Cm6IrCl11 (space group C2/m) | r²SCAN+rVV10 | calculated Eg^dir: 0.61 eV